Computed values

an O vacancy near the interface of amorphous SiO2 on amorphous InGaZnO4 (model 2), 0.5 Å into the amorphous InGaZnO4 from interface 1 / hybrid DFT (HSE06) (remark: one site in one model; one charge is only metastable; includes a wider rearrangement of the stack; the carrier is trapped on other atoms nearby; this method missed its lab check) / ε(0/-1) − E_VBM, a-InGaZnO₄: 4.06 eV
interstitial O near the a-Al₂O₃/a-InGaZnO₄ interface, depth of 5.0 Å in amorphous Al₂O₃ from interface 2, 1 O neighbor(s) in charge state +2, 3 Al neighbor(s) in charge state -2 / TASK (remark: one site in one model; one charge is only metastable; the glass itself may hold the carrier; its depth differs with its charge; the same calculation in HSE06 missed its lab check) / ε(+1/0) − E_VBM, a-InGaZnO₄: 0.05 eV